Calculated properties

formula; system; method; remark; O 1s core-level binding energy shift relative to the O average in the defect-free film [eV]
a-InGaZnO4 (cooling rate 3 K/ps); "O atom (neighbours Ga at 1.88 Å (which has 4 O), Ga at 1.88 Å (5 O), In at 2.07 Å (5 O); 3.93 Å from the defect) at an O vacancy (charge 0; the missing O was bonded to 2 In, 1 Ga and 1 Zn; nearest metals Zn at 1.5 Å, In at 1.9 Å, Ga at 2.1 Å, In at 3.0 Å and Ga at 3.6 Å)"; HSE06 ΔSCF on r²SCAN geometries; "not checked against measurements; a learned potential made the glass; includes a lasting rearrangement of the glass"; 0.25